With PBEsol, we obtain for bulk diffusion of Ta in Ru (remark: the same calculation in r2SCAN missed its lab check) an energy barrier for migration of the pair formed by Ta on a Ru site and a Ru vacancy of 2.44 eV.